Computed values

r²SCAN+rVV10 run on CsErZnSe3 (Cmcm, No. 63), at 600 K finished: median group velocity of heat-carrying phonons along the direction of lowest thermal conductivity = 1.1 km s⁻¹, median τ of heat-carrying phonons along the direction of lowest κ = 8.4 ps
r²SCAN+rVV10 run on Ag2HgSnTe2S2 (Fmm2, No. 42) finished: ΔE_f = -0.2 eV atom⁻¹
r²SCAN+U run on CaMo2O4 (Pmmn, No. 59), at 600 K finished: median group velocity of heat-carrying phonons along the direction of highest thermal conductivity = 2.8 km s⁻¹, median lifetime of phonons carrying heat along the best-conducting direction = 5.0 ps
r²SCAN+rVV10 run on Y2SeS2 (Immm, No. 71), at 600 K finished: 50% thermal conductivity accumulation frequency = 66 cm⁻¹, 90% thermal conductivity accumulation frequency = 157 cm⁻¹